First-principles data

formula; symmetry; case; theory; result
monoclinic Cd₃SnPb₂As₃Sb₃; #8; -; PET-MAD-S 1.6 (machine-learned potential); bulk modulus B 42 GPa
monoclinic ReSnTeS₂Se; #8; -; r2SCAN+rVV10; "crystal density 6.732 g/cm^3; ⟨d_NN⟩ 2.478 Å; unit-cell parameter a 11.98 Å; lattice parameter b 7.035 Å; c 8.940 Å; conventional unit cell angle β 131.1 °"
ScHfAu4; C2/m; +4.5% shear strain between [001] and [010]; r²SCAN; "density of states within about 0.2 eV of the Fermi energy 0.200 states/eV per atom; E_strained − E_unstrained 12.04 meV/atom; shear stress τ 4.673 GPa"
Rb2ZrI3Br3; R-3m; at 1 GPa; TASK; theoretical minimum direct band gap 2.709 eV